Computed values

[r2SCAN+rVV10] P4/mmm MnIr(110) on P-3m1 Nd2O2S(0001) (remark: this method failed a lab check: work of separation): work of separation per unit area = 1.67 J/m²
[r2SCAN+rVV10] Fdd2 Sr3As4(110) on Pm-3m BaSnO3(100): work of separation per unit area = 1.89 J/m², d_min (film–substrate) = 2.54 Å, interface dipole (ID) = -0.868 eV
[r2SCAN+rVV10] P-31c Ti3O(0001) on Im-3m W(111): work of separation per unit area = 4.85 J/m², d_min (film–substrate) = 2.38 Å, work function difference (film minus the substrate) = 0.391 eV
[r2SCAN+rVV10] P6/mmm YGa2(0001) on P63/mmc Ru(0001): work of separation per unit area = 3.74 J/m², d_min (film–substrate) = 2.46 Å, work function difference (film minus the substrate) = -0.626 eV
[r2SCAN+rVV10] Zn(0001) bonded to MgO(110) (remark: this method failed a lab check: a work of adhesion's change between two substrates): interface separation energy = 1.44 J/m², adhesion work (no more than twice the surface energy of the metal) = 1.15 J/m², Young–Dupré contact angle = 0 deg
[r2SCAN+rVV10] Pnma CaTiO3(010) on F-43m ZnS(100), fit 2: work of separation per unit area = 1.16 J/m², d_min (film–substrate) = 1.92 Å, interface dipole (ID) = -2.37 eV
[r2SCAN+rVV10] C2/m As2Te3(100) on Fm-3m NaCl(100): work of separation per unit area = 0.170 J/m², d_min (film–substrate) = 3.18 Å, interface dipole (ID) = 0.00593 eV
[r2SCAN+rVV10] Cmcm VB(010) on P42/nmc ZrO2(100) (remark: this method failed a lab check: work of separation): work of separation per unit area = 2.60 J/m²
[r2SCAN+rVV10] P-31m InSiTe3(0001) on Cmcm CaSO4(100): work of separation per unit area = 0.244 J/m², d_min (film–substrate) = 3.28 Å, interface dipole (ID) = 0.0508 eV
[r2SCAN+rVV10] Fm-3m RbCl(110) on P63/mmc MoTe2(0001), coincidence cell 2: work of separation per unit area = 0.209 J/m², d_min (film–substrate) = 3.63 Å, interface dipole (ID) = -0.280 eV
[r2SCAN+rVV10] P42/mnm RuO2(110) on Fm-3m MgO(100) (remark: this method failed a lab check: work of separation): work of separation per unit area = 0.747 J/m²
[r2SCAN+rVV10] Fd-3m LaRu2(100) on Fm-3m ScAs(100): work of separation per unit area = 2.48 J/m², d_min (film–substrate) = 2.56 Å, work function difference (film minus the substrate) = -0.635 eV
[r2SCAN+rVV10] Fm-3m Na2Te(110) on Fd-3m Ge(110): work of separation per unit area = 0.786 J/m², d_min (film–substrate) = 2.76 Å, interface dipole (ID) = -1.42 eV
[r2SCAN+rVV10] Fd-3m Si(110) on P63/mmc YSF(0001), coincidence cell 2: work of separation per unit area = 0.825 J/m², d_min (film–substrate) = 1.65 Å, interface dipole (ID) = -0.509 eV
[r2SCAN+rVV10] Fm-3m TbTe(100) on R3m InGaZnO4(11-20) (remark: this method failed a lab check: work of separation): work of separation per unit area = 1.83 J/m²
[r2SCAN+rVV10] Fm-3m Pt(111) on P-3m1 SrMg2Bi2(0001) (remark: this method failed a lab check: work of separation): work of separation per unit area = 2.22 J/m²